First-principles data

At the DFT (r2SCAN) level, ErAsSe in Pnma shows a shear modulus μ of 55.5 GPa, a tensile modulus of 136 GPa, a Poisson ratio (ν) of 0.23, a density of 8.18 g/cm³, an incompressibility K of 83.1 GPa and an elastic anisotropy index Aᵁ of 0.39.